Calculated properties

Within transition-state theory on optB88-vdW//r²SCAN+rVV10, the reaction Ru(dmbd)(CO)3 → Ru(dmbd)(CO)2* + CO (Ru(dmbd)(CO)3 = tricarbonyl(2,3-dimethylbutadiene)ruthenium) on unpassivated a-HfO2 slab without adsorbates (1.19 nm² cell, gas at 10 Pa) (remark: r2SCAN+rVV10 missed its lab check on sticking probabilities; a lower path may exist; one patch of a glass that a learned potential made) is found to have a log10 of net reaction events per site per second at 150 °C, disregarding competing reactions of -3.2, a log10 of net reaction events per site per second at 250 °C, disregarding competing reactions of -3.0, a log10 of net reaction events per site per second at 350 °C, disregarding competing reactions of -2.9 and a log10 of net reaction events per site per second at 450 °C, disregarding competing reactions of -2.9. The reaction Hf(NMe2)4 → C8H23HfN4* + H* (by C-H scission; Hf(NMe2)4 = tetrakis(dimethylamido)hafnium) on clean C54-TiSi2(001) (1.57 nm² cell, gas at 10 Pa) was studied in transition-state theory on optB88-vdW//r²SCAN+rVV10 (remark: r2SCAN+rVV10 missed its lab check on sticking probabilities; assumes that the H is carried off; the slab has a lower form), where its log10 of net reaction events per site per second at 150 °C, disregarding competing reactions equals 2.3 and its log10 of net reaction events per site per second at 250 °C, disregarding competing reactions equals 3.9. Within transition-state theory on rev-vdW-DF2//r²SCAN+rVV10, the reaction N-H* + MoOCl4 → N-MoOCl3* + HCl on α-cristobalite SiO2(101) with 4.9 NH2 per nm² (1.63 nm² cell, gas at 10 Pa) (remark: this method missed its lab check on sticking probabilities; the slab has a lower form; the surface is metastable, as it has a lower form) is found to have an Arrhenius parameter Ea for the rate constant from the adsorbed state at 250 °C of 0.66 eV, a common logarithm of the forward reaction rate coefficient (per second, from the adsorbed state) at 250 °C of 5.8 and a lg of the reactive collision probability at the surface at 250 °C of -2.6. Within transition-state theory on rev-vdW-DF2//r²SCAN+rVV10, the reaction C4H3S* + H2 → thiophene + H* at a full inhibitor layer of thiophene (bound by thiophene → C4H3S* + ½ H2; 4.7 per nm²) on clean copper (111) surface (1.48 nm² cell, gas at 10 Pa) (remark: r2SCAN+rVV10 missed its lab check on layers' densities and losses) is found to have an Arrhenius parameter Ea for the rate constant from the adsorbed state at 250 °C of 1.04 eV, a common logarithm of the forward reaction rate coefficient (per second, from the adsorbed state) at 250 °C of -0.2, a common logarithm of the rate coefficient for the reverse process (per second) at 250 °C of -3.4, an Ea for desorption of the gaseous product (Arrhenius, 250 °C) of 0.51 eV, a log10[k_des(product) (s⁻¹)] at 250 °C of 10.8 and a lg of the reactive collision probability at the surface at 250 °C of -12.8. Within r²SCAN+rVV10, the reaction [C2H6N]* + RuCpEt(CO)2 → [C2H6N]Ru(C5H5)Et(CO)* + CO (RuCpEt(CO)2 = dicarbonyl(cyclopentadienyl)(ethyl)ruthenium) at a full inhibitor layer of bis(dimethylamino)dimethylsilane (bound by SiMe2(NMe2)2 → SiC4H12N* + C2H6N*; 1.1 per nm²) on clean TiN(100) surface (1.78 nm² cell) (remark: not checked against measurements) is found to have a reaction energy to the adsorbed products, relative to the separated reactants of 0.01 eV and a reaction energy including product desorption, relative to the separated reactants of 0.94 eV. Within rev-vdW-DF2//r²SCAN+rVV10, tricarbonyl(trimethylenemethane)ruthenium adsorbed on a full inhibitor layer of imidazole (bound by imidazole → C3H3N2* + ½ H2; 4.4 per nm²), less one molecule per cell, on clean ruthenium (0001) surface (1.57 nm² cell) (remark: not checked against measurements) is found to have an energy of molecular adsorption, with negative values meaning bound of -0.64 eV. Within transition-state theory on optB88-vdW//r²SCAN+rVV10, the reaction Mo(cht)(CO)3 → C10H7MoO3* + H* (by C-H scission; Mo(cht)(CO)3 = tricarbonyl(cycloheptatriene)molybdenum) at a full inhibitor layer of butanethiol (bound by BuSH → C4H9S* + ½ H2; 6.1 per nm²) on clean tungsten (110) surface (1.48 nm² cell, gas at 10 Pa) (remark: not checked against measurements; from a constrained structure, not a true saddle; its electronic state is in doubt; the inhibitors move aside, over an unknown barrier; with estimated vibrations) is found to have an Arrhenius parameter Ea for the rate constant from the adsorbed state at 250 °C of 7.50 eV and a common logarithm of the forward reaction rate coefficient (per second, from the adsorbed state) at 250 °C of -62.9. Within r²SCAN+rVV10, the reaction MoF6 → MoF5* + F* on Mo(110), with half a layer of O in threefold hollows (2×1) (1.12 nm² cell) (remark: this method missed its lab check on barriers; from a constrained structure, not a true saddle; includes a rearrangement of the surface; its electronic state is in doubt) is found to have an activation barrier from the adsorbed state of 0.68 eV. The reaction F* + Hf(MeCp)2Me(OMe) → OMe* + Hf(MeCp)2MeF (Hf(MeCp)2Me(OMe) = methoxo(methyl)bis(methylcyclopentadienyl)hafnium) on amorphous Al2O3 with a surface F density of 7.2 nm⁻² (2.22 nm² cell) was studied in ωB97M-V//r²SCAN+rVV10 (remark: not checked against measurements; one patch of a glass that a learned potential made; the slab has a lower form), where its reaction energy to the adsorbed products, relative to the separated reactants equals -1.50 eV, its reaction energy including product desorption, relative to the separated reactants equals -0.07 eV and its desorption energy E_des of the gas-phase product equals 1.42 eV. Within transition-state theory on r²SCAN+rVV10, the reaction O-H* + Ru(EtCp)2 → O-Ru(EtCp)* + EtCpH (Ru(EtCp)2 = bis(ethylcyclopentadienyl)ruthenium) at a full inhibitor layer of 3-hexyne (bound by hexyne + H* → C6H11*; 2.7 per nm²) on Mo native oxide, modeled as a-MoO3 with 4.1 OH/nm² (1.46 nm² cell, gas at 10 Pa) (remark: not checked against measurements; a higher saddle may lie on the way; a lower path may exist; from a constrained structure, not a true saddle; one patch of a glass that a learned potential made; with estimated vibrations) is found to have a log10 of net reaction events per site per second at 150 °C, disregarding competing reactions of -22.2, a log10 of net reaction events per site per second at 250 °C, disregarding competing reactions of -18.2 and a log10 of net reaction events per site per second at 350 °C, disregarding competing reactions of -15.4. Within transition-state theory on rev-vdW-DF2//r²SCAN+rVV10, tetrakis(ethylmethylamido)hafnium adsorbed on non-crystalline Si3N4 with areal densities of 4.3 F and 4.3 NH per square nanometre (1.16 nm² cell) (remark: not checked against measurements; crowded by its periodic images; one patch of a glass that a learned potential made; the slab has a lower form) is found to have an Arrhenius E_des for intact molecular desorption at 250 °C of 0.93 eV, a log10(k_des/s⁻¹) for molecular desorption at 150 °C of 10.4 and a log10(k_des/s⁻¹) for molecular desorption at 250 °C of 12.5.